First-principles data

formula & case & method & result \\
\hline
substitutional Nb at a site 2.2 Å below the Ta(110) surface & - & rev-vdW-DF2 & Nb height above the topmost atoms of the clean surface -2.25 angstrom; off-site displacement of Nb 0.01 angstrom; shortest d(Nb–Ta) 2.76 angstrom; Bader charge on Nb 0.14 e; maximum host-atom displacement 0.03 angstrom \\
single Nb-for-Ta substitution 0.8 Å under the terminating Si plane of TaSi2(10-12) & - & rev-vdW-DF2 & Nb height above the topmost atoms of the clean surface -0.77 angstrom; off-site displacement of Nb 0.02 angstrom; shortest d(Nb–Si) 2.56 angstrom; shortest d(Nb–Ta) 3.22 angstrom; Bader charge on Nb 0.78 e; maximum host-atom displacement 0.02 angstrom \\
Nb_Si in ZrSi2(021) (Si termination, depth 5.6 Å) & unit-cell axes c < a < b, Nb not retained on the lattice site & rev-vdW-DF2 & Nb height above the topmost atoms of the clean surface -5.91 angstrom; off-site displacement of Nb 0.86 angstrom; shortest d(Nb–Si) 2.72 angstrom; shortest d(Nb–Zr) 2.77 angstrom; Bader charge on Nb 0.32 e; maximum host-atom displacement 0.42 angstrom \\